Computed values

## wurtzite GaAs [P63mc]
PET-OMAD-S (machine-learned potential) results
bulk elastic modulus: 65 GPa
lab value: GaAs (zincblende, F-43m): bulk modulus = 78.9 GPa (low-temperature limit)

## MgCdSn2O6 [R3]
PBE results
bulk elastic modulus: 132 GPa

## HfV3Si4 [Pm]
PET-OMAD-S (machine-learned potential) results
bulk elastic modulus: 168 GPa

## Ta2Ga [P63/mmc]
MACE-MPA-0 (machine-learned potential) results
bulk elastic modulus: 203 GPa